Task: estimate the N12 result for copper(II) tantalate (space group Imm2, No. 44) (remark: doubtful: it includes the strain energy of another functional's geometry).
Answer: formation energy per atom -2.22 eV/atom

Task: estimate the HSE06 result for a neutral Pd-on-Sn antisite in Pd5SnGe (space group P4/mmm) (28-atom cell).
Answer: density of states within about 0.4 eV of the Fermi energy 0.268 states/eV per atom

Task: estimate the PBEsol result for the (10-10) facet of Y2Zn6Ge3 (space group P-62m, No. 189) (slab thickness = 12.9 Å).
Answer: density of states within about 0.2 eV of the Fermi energy 0.384 states/eV per atom

Q: What does MACE-MPA-0 (machine-learned potential) give for the (100) facet of Ca2Pt2In (space group C2/c, No. 15) (slab thickness = 9.7 Å)?
A: The specific surface energy is 0.85 J m⁻².

Task: estimate the N12-SX result for Mg8Au3Sn2 (space group Cmmm, No. 65).
Answer: calculated band gap 0.00 eV

Task: estimate the PBEsol result for the (11-20) facet of NiCu4Al2 (space group R3m, No. 160) (slab thickness = 5.3 Å).
Answer: density of states within about 0.2 eV of the Fermi energy 0.506 states/eV per atom

Task: estimate the PBEsol result for the (11-20) facet of Ga3N2P (space group P3m1, No. 156) (slab thickness = 6.8 Å).
Answer: calculated band gap 0.94 eV

Task: estimate the r2SCAN result for the (100) facet of Cd2SnSiAs4 (space group I-4, No. 82) (slab thickness = 9.0 Å).
Answer: IP 4.97 eV

Q: What does PBE0 give for La at the Ba position (La(Ba)) in BaV3O8 (space group P2_1/m, No. 11) (substitution level 1/4) (remark: doubtful)?
A: The calculated largest spacing between adjacent energy levels near the Fermi level is 1.993 eV.

Task: estimate the vdW-DF-C09 result for Y substituting for Au in A15 V3Au (space group Pm-3n) (1 in 8) (remark: doubtful: it includes the strain energy of another functional's geometry).
Answer: substitution energy E_sub 2.64 eV

Q: What does vdW-DF-cx give for the (100) surface of LaCoBC (space group P4/nmm) (9.3 Å film)?
A: The vacuum work function is 3.15 eV.

Q: What does PBEsol give for the (311) facet of TaW (space group Fd-3m, No. 227) (slab thickness = 3.9 Å)?
A: The density of states within about 0.2 eV of the Fermi energy is 1.203 states/eV per atom.

Q: What does r2SCAN give for P at the Se position (P(Se)) (next to 3 Cd and 1 Zn) in Cd3Zn5S5Se3 (space group Pm, No. 6) (substitution level 1/6)?
A: The lattice constant a is 6.896 Å, the length of lattice vector b is 3.963 Å, the cell length c is 13.44 Å, the average nearest-neighbor distance at the 4-coordinate dopant site is 2.450 Å and the relative change in volume per atom is -0.956 %.

Task: estimate the HSE06 result for Ta at the Cu position (Ta(Cu)) in ilmenite-type CuVO3 (space group R-3, No. 148) (substitution level 1/8).
Answer: calculated largest spacing between adjacent energy levels near the Fermi level 0.696 eV, calculated occupied-unoccupied gap 0.696 eV, total magnetization of the cell 4 μ_B and maximum local spin moment 1.053 μ_B

Q: What does r²SCAN+SOC give for a neutral C interstitial (C(i)) in ScTi2InC (space group P4/mmm, No. 123) (supercell size: 30 atoms)?
A: The density of states within about 0.4 eV of the Fermi energy is 0.575 states/eV per atom.

Task: estimate the MACE-MPA-0 (machine-learned potential) result for the (100) facet of Ag2Cu5 (space group I4/mmm, No. 139) (slab thickness = 5.5 Å).
Answer: specific surface energy 1.10 J m⁻²

Task: estimate the WC result for the (110) facet of Ca3Y (space group P4/nmm, No. 129) (slab thickness = 8.0 Å).
Answer: vacuum work function 1.66 eV

Task: estimate the HSE06 result for Te at the Sn position (Te(Sn)) in rutile stannic oxide (space group P4_2/mnm, No. 136) (substitution level 1/8).
Answer: substitution energy E_sub 3.50 eV

Q: What does HISS give for a sheet of ScBiSb2Se6 (space group Cm) (1 layer)?
A: The calculated band gap is 1.51 eV.

Task: estimate the r2SCAN result for the neutral Ge vacancy (V(Ge)) (site 1 of 2) in SnGe2Si5 (space group Pmm2, No. 25) (supercell size: 32 atoms).
Answer: total magnetization of the cell 0.067 μ_B and maximum local spin moment 0.013 μ_B

Task: estimate the HSE06 result for the (010) facet of η-AuSn4 (space group Ccce, No. 68) (slab thickness = 17.6 Å) (remark: doubtful).
Answer: density of states within about 0.2 eV of the Fermi energy 0.434 states/eV per atom

Task: estimate the LDA result for VNi4Al (space group C2/m, No. 12).
Answer: density of states within about 0.4 eV of the Fermi energy 0.845 states/eV per atom

Task: estimate the MACE-MPA-0 (machine-learned potential) result for Cs2MgSnS4 (space group I-42m).
Answer: elastic stiffness coefficient c44 6.90 GPa, Voigt-Reuss-Hill Poisson ratio ν_VRH 0.264, longitudinal wave velocity of the polycrystalline aggregate 2.990 km/s, shear sound speed (polycrystalline) 1.693 km/s and θD^el 177.1 K

Q: What does r2SCAN give for the (0001) facet of CrPt3 (space group P6_3/mmc, No. 194) (slab thickness = 11.2 Å)?
A: The specific surface energy is 1.73 J m⁻².

Q: What does r2SCAN give for the (100) facet of Fe4Pt2Pd2Ni (space group C2/m, No. 12) (slab thickness = 16.1 Å)?
A: The magnetic moment per atom is 1.65 μ_B/atom.

Task: estimate the r²SCAN+D3(BJ)-ATM result for the (11-20) surface of RbTlS (space group P3m1) (4.3 Å film).
Answer: calculated band gap 2.18 eV

Q: What does PBEsol give for a two-dimensional crystal of HfZrTi2Se8?
A: The calculated occupied-unoccupied gap is 0.000 eV.

Task: estimate the r2SCAN result for neutral H at an interstitial site (H(i)) in TiIrAl3 (space group Pm-3m, No. 221) (supercell size: 30 atoms).
Answer: maximum host-atom displacement 0.033 Å

Task: estimate the HSEsol result for I substituting for Br (site 2 of 3) in a sheet of AuAlClBr3 (1 in 18) (remark: doubtful).
Answer: conduction band minimum below the vacuum level 3.13 eV

Task: estimate the HISS result for the (010) facet of YScIr (space group Pnma, No. 62) (slab thickness = 12.7 Å).
Answer: density of states within about 0.2 eV of the Fermi energy 0.587 states/eV per atom

Q: What does r2SCAN give for neutral H at an interstitial site (H(i)) in Ga4GeSiO10 (space group P-1, No. 2) (supercell size: 32 atoms)?
A: The maximum host-atom displacement is 0.216 Å.

Task: estimate the r2SCAN result for the (010) surface of Cs2Cd2SnTe4 (space group C2/m) (9.3 Å film).
Answer: IP 4.10 eV